1. NbMo3Cu2Al6 (space group P3m1): optB88-vdW (remark: doubtful: it includes the strain energy of another functional's geometry) mixing enthalpy with respect to P63/mmc Nb2CuAl3 and P63/mmc Mo2CuAl3 -7.597 meV per atom